Computed values

We ran r²SCAN+rVV10 on the Al(111)/Sc2C(0001) interface and found that its W_sep is 2.44 J/m2, its minimum interfacial distance is 2.85 Å and its Φ(Al) − Φ(Sc2C) is -0.0323 eV. When P4/nmm CuMnAs(110) on P-3m1 CaO2H2(0001) is calculated with r²SCAN+rVV10 with HSE06 band edges (remark: this method failed a lab check: a barrier's change between two metals on one substrate), the n-SBH is 2.17 eV and the p-SBH is 3.97 eV.